Simulation summary

crystal & symmetry & system & theory & remark & surface energy per unit area [J/m2] \\
\hline
(11-1)-oriented Bi$_2$Mg$_{16}$Cd$_7$Te$_{23}$ surface & P1 & - & r2SCAN & - & 0.43 \\
(41-50)-oriented trimeric sulfur trioxide surface & R3m & - & r2SCAN & - & 0.03 \\
(021)-oriented TlBa$_2$F$_5$ surface & Cm & - & r2SCAN+rVV10 & - & 0.46 \\
(010)-oriented BiRuS surface & Pc & - & r2SCAN & - & 0.85 \\
CuNi2Te2 & Pmm2 & (012) surface, no spin & r2SCAN & - & 0.39 \\
(0001)-oriented BaGdO$_2$ surface & R-3m & - & r2SCAN & - & 0.39 \\
(010)-oriented MnIn$_{22}$SiAs$_8$Se$_{24}$ surface & Cm & - & r2SCAN+rVV10 & perhaps lowered by a distortion & 0.56 \\
W5Si6 & I4/mmm & (112) surface & r2SCAN & - & 2.57 \\
La2Ni3Ge5 & Ibam & (010) surface, no spin & r2SCAN & - & 1.02 \\
(001)-oriented melilite-type Ca$_2$ZnGe$_2$O$_7$ surface & - & - & r2SCAN & - & 0.99 \\
(100)-oriented Ag$_7$NiAl$_7$SiTe$_{16}$ surface & P2 & non-spin-polarized & r2SCAN & - & 0.29 \\
(110)-oriented AgCuGaBS$_4$ surface & I-4 & - & r2SCAN+rVV10 & - & 0.59 \\
(201)-oriented As$_2$SeS$_2$ surface & C2/m & - & r2SCAN+rVV10 & - & 0.20 \\
(001)-oriented wurtzite-derived Mg$_2$SbN$_3$ surface & Cmc2$_1$ & - & r2SCAN & may be polar & 1.68 \\
(100)-oriented PtCuBe$_2$ surface & P2$_1$ & - & r2SCAN & - & 1.60 \\
(100)-oriented Li$_3$Bi$_3$Te$_2$O$_{12}$ surface & Ia-3d & - & r2SCAN & - & 1.00 \\
Ca2Pb2YInTe6 & C2/m & (001) surface & r2SCAN & - & 0.25 \\
Pt2BP7F24 & R3m & (21-31) surface & r2SCAN+rVV10 & - & 0.11 \\
(11-1)-oriented monoclinic copper monoxide surface & C2/c & - & r2SCAN+U+rVV10 & - & 1.38 \\
Cs2PdTl2 & I4/mmm & (102) surface & r2SCAN+rVV10 & - & 0.32 \\
(010)-oriented Rb$_2$HgH$_4$ surface & Fddd & - & r2SCAN & - & 0.16 \\
MgFe2O4 & P2/c & (110) surface & r2SCAN & may be polar & 1.44 \\
CaOs2Si2 & I4/mmm & (001) surface & r2SCAN & - & 1.37 \\
(11-26)-oriented TlBa$_2$TaO$_6$ surface & R-3 & - & r2SCAN & - & 1.10 \\